1. TmYAg₂ [Fm3̄m], (111) in-plane biaxial strain of -1.5%: GGA-PBE volume 23.8 A^3/atom
2. K₂WCl₆ [Fm3̄m]: SCAN calculated electronic band gap 0.00 eV
3. RuCoNiSi₆ [P3m1], strained +5.4% in shear between [11̄00] and [112̄0]: PET-OMat-S (machine-learned potential) E_strain 4.771 meV/atom, shear stress 2.060 GPa
4. Ti₄TaC₂N₃ [R3m]: LDA formation energy -1.78 eV atom⁻¹
5. KTlTe [Pnma]: GGA-PBEsol volume 35.9 A^3/atom
6. Li₅TaO₅ [C2/m]: PET-OMAD-S+D3(BJ) (machine-learned potential) volume 9.3 A^3/atom
7. Ca₂ZrTiO₆ [P4/mmm]: r²SCAN (remark: without LO-TO splitting) highest optical phonon frequency at Γ 831 cm⁻¹
8. Ga₅P₂As₃ [Imm2], uniaxial [010] strain of -1%: PET-OMAD-S (machine-learned potential) E_strain 0.735 meV/atom, applied uniaxial stress (σ > 0 for tension) -1.092 GPa
9. Pb2Ga2Te5 [P-3m1], -1% biaxial strain in the (11-20) plane: LDA N(E) within ~0.2 eV of EF 0.404 states/eV per atom
10. In₃BP₄ [P4̄3m]: PBEsol+D3(BJ) volume 21.0 A^3/atom
11. TiHf₂VO₈ [Pmmm], fixed TiHf₂NbO₈ cell: LDA mean distance to the closest neighbouring atom 1.985 Å, average nearest-neighbor distance at the 6-coordinate V site 1.966 Å
12. HfTi3AlN3 [P-3m1], +1% uniaxial strain along [0001]: GGA-PBE E_strain 1.101 meV/atom, applied uniaxial stress (σ > 0 for tension) 2.899 GPa
13. ZrMoSn2S4Se4 [P3m1]: LAK calculated electronic band gap 0.00 eV
14. HfZrN₂ [P6̄m2], under biaxial strain of -3.6% in the (0001) plane, other dimensions fixed: GGA-PBEsol (remark: without LO-TO splitting) highest optical phonon frequency at Γ 702 cm⁻¹
15. ScInN₂ [P3m1]: PET-OMat-S (machine-learned potential) formation energy -0.83 eV atom⁻¹
16. Cu₃In₂AlO₆ [P3̄m1]: SevenNet-l3i5 (machine-learned potential) formation energy -1.37 eV atom⁻¹
17. CaCdF₄ [R3̄m]: GGA-PBE total (electronic + ionic) dielectric constant 8.7
18. Tl3PBr6 [Fm-3m]: GGA-PBE hole effective mass mh* harmonically averaged over directions 0.067 m₀
19. BiVBr₆, free-standing 2D crystal, +3% uniaxial strain along the shortest lattice vector, other dimensions fixed: GGA-PBE mean distance to the closest neighbouring atom 2.606 Å, vertical distance between the top and bottom atoms 3.025 Å, shortest Bi–neighbor distance in the first coordination shell 2.884 Å, longest Bi bond length in the first coordination shell 2.907 Å
20. Pb₄Ni₂W₂O₁₃ [Imm2]: r²SCAN net spin moment 0.27 μ_B/atom
21. MoVSn₂Se₈ [Pm], (001) in-plane biaxial strain of -0.8%: rev-vdW-DF2 lattice constant a 8.758 Å, lattice parameter b 3.515 Å, length of lattice vector c 9.026 Å, density ρ 6.075 g cm⁻³, mean distance to the closest neighbouring atom 2.591 Å, shortest V–neighbor distance in the first coordination shell 2.450 Å
22. PbCdTe₂ [P4̄m2]: GGA-PBEsol calculated electronic band gap 0.49 eV
23. TiPtSe4 [P2/m], on the lattice of TiPtS4: vdW-DF-C09 (remark: doubtful) N(E) within ~0.2 eV of EF 0.263 states/eV per atom
24. rutile RuO₂, (001) in-plane biaxial strain of -1.2%: r²SCAN N(E) within ~0.2 eV of EF 0.470 states/eV per atom